## bare Mo(110) versus α-cristobalite SiO2(101) with 4.9 Si-H per nm², initial uptake of MoCl5 after the inhibitor (dimethylamino)trimethylsilane (100 Pa; a layer with a one-molecule gap in each cell wherever it stays), precursor at 10 Pa
transition-state theory on rev-vdW-DF2//r2SCAN+rVV10 (no better than guessing on published processes) results
remark: this method missed its lab check on sticking probabilities; first steps on ideal surfaces, not a film's selectivity; the limits are for a further step that takes 1 s or no time; this approach missed its lab check on selectivity; uptake on Mo(110) may be too high
lower limit of log10 of the uptake rate on Mo(110) over that on H-terminated cristobalite (250 °C): 10
lower limit of log10 of the uptake rate on Mo(110) over that on H-terminated cristobalite (400 °C): 8.8
lower limit of log10 of the uptake rate on Mo(110) over that on H-terminated cristobalite (550 °C): 8
upper limit of log10 of the uptake rate on Mo(110) over that on H-terminated cristobalite (250 °C): 14.5
upper limit of log10 of the uptake rate on Mo(110) over that on H-terminated cristobalite (400 °C): 12.3
upper limit of log10 of the uptake rate on Mo(110) over that on H-terminated cristobalite (550 °C): 10.9